Ba2 O8 P2 Sr1 (R-3m) was studied in AFQMC on cohesion (with the RPA's size correction), where its AFQMC cohesive energy equals 5.82 eV per atom and its correlation fraction of the cohesive energy (E_coh^corr/E_coh) equals 34.4 %.
Within r2SCAN+U, Ga2 O4 V1 (Imma) is found to have a ΔEf of -2.17 eV per atom.
Within HSE06, orthorhombic Sb2Se3 (Pnma) is found to have a computed band gap Eg of 1.40 eV. In experiments on Sb2Se3 (Pnma), the band gap is 1.2 eV (orthorhombic).
Within r2SCAN, the (2 3 1) face of Co4 Pt1 (I4/m) is found to have a surface formation energy of 2.21 J/m².